Calculated properties

PuRu<sub>2</sub>Si<sub>2</sub> in I4/mmm; r2SCAN; formation energy: -0.8 eV/atom
BaLaCuO2(BO3) in P4bm; r2SCAN; formation energy: -2.7 eV/atom
BaInAlTe<sub>4</sub> in P4/nbm; r2SCAN+rVV10; formation energy: -1.0 eV/atom
Li<sub>4</sub>Ca(BO<sub>3</sub>)<sub>2</sub> in Pnnm; r2SCAN; formation energy: -2.6 eV/atom
AgRu(PO<sub>4</sub>)<sub>2</sub> in C2/m; r2SCAN; formation energy: -1.7 eV/atom
La<sub>3</sub>ScO<sub>6</sub> in Cmc2<sub>1</sub>; r2SCAN; formation energy: -3.7 eV/atom
Sr2Cu2ZrSe5 in C2/m; r2SCAN; formation energy: -1.5 eV/atom
Ba<sub>3</sub>SrSb<sub>2</sub>O<sub>9</sub> in P-1; r2SCAN; formation energy: -2.5 eV/atom
magnesium boronitride in P6<sub>3</sub>/m; r2SCAN; formation energy: -1.0 eV/atom
Ac2BiIrO8 in P-1; r2SCAN; formation energy: -2.1 eV/atom
potassium manganese trichloride in P4/mbm; r2SCAN+U; formation energy: -1.9 eV/atom [measured: KMnCl3 (phase not stated): formation enthalpy -223.4 kcal/mol (298 K, solution calorimetry)]
Li<sub>4</sub>(OH)<sub>3</sub>Cl in P2<sub>1</sub>/m; r2SCAN; formation energy: -1.7 eV/atom
gallium monosulfide in C2/m; r2SCAN+rVV10; formation energy: -0.7 eV/atom [measured: GaS (P63/mmc): formation enthalpy -209.3 kJ/mol (298 K)]
ZnNi<sub>4</sub>O<sub>5</sub> in Immm; r2SCAN+U; formation energy: -1.3 eV/atom
Co<sub>4</sub>MnSe<sub>8</sub> in F-43m; r2SCAN; formation energy: -0.4 eV/atom
AlTa(PO<sub>4</sub>)<sub>2</sub>(SO<sub>4</sub>) in Cc; r2SCAN; formation energy: -2.5 eV/atom
monoclinic KZn(BH4)Cl2 in P21/m; r2SCAN; formation energy: -0.8 eV/atom
Bi<sub>2</sub>SnTe<sub>4</sub> in R-3m; r2SCAN+rVV10; formation energy: -0.3 eV/atom [measured: formation enthalpy -170.5 kJ/mol (298 K, EMF)]
Sr<sub>3</sub>MgIr<sub>2</sub>O<sub>9</sub> in P-3m1; r2SCAN; formation energy: -2.1 eV/atom
strontium yttrate in Fd-3m; r2SCAN; formation energy: -3.6 eV/atom
Y<sub>3</sub>Mg<sub>2</sub>Sb<sub>3</sub>O<sub>14</sub> in R-3m; r2SCAN; formation energy: -2.7 eV/atom
Cu<sub>2</sub>ZnSnSe<sub>3</sub>S in Cm; r2SCAN; formation energy: -0.5 eV/atom
TKPP in P6<sub>3</sub>/mmc; r2SCAN; formation energy: -2.4 eV/atom [measured: K4P2O7 (phase not stated): formation enthalpy -3202 kJ/mol]
sodium lanthanum double sulfate in P-1; r2SCAN; formation energy: -2.3 eV/atom